Simulation summary

1. VNb$_2$Ta$_3$N$_6$ in P3, neutral v$_{\mathrm{N}}$ (next to 1 Nb, 3 Ta and 1 V), 36-atom cell: r2SCAN density of states within about 0.4 eV of the Fermi level 0.181 states/eV per atom, spin polarisation near the Fermi level 12.98 %, net spin moment of the cell 1.228 μB, largest spin moment on one atom 0.882 μB
2. InGaAl2O6 in R3, Sn substituting for Al (site 2 of 2), 1 in 8: r2SCAN+rVV10 (remark: doubtful: it includes the strain energy of another functional's geometry) substitution energy 6.4 eV